{"formula": "L10 FeNi", "case": "(001) plane strained biaxially by -1%", "xc": "PBEsol", "out-of-plane strain normal to (001) [%]": 0.964}
{"formula": "tetragonal Al8Cu4Y", "sg": "I4/mmm", "case": "(001) plane strained biaxially by -1.5%", "xc": "PBEsol", "out-of-plane strain normal to (001) [%]": 0.927}